DFT results

Within PBEsol, γ-Sn3N4 is found to have a bulk elastic modulus of 177 GPa. As measured, it has a bulk modulus of 149 GPa (γ, spinel, equation of state).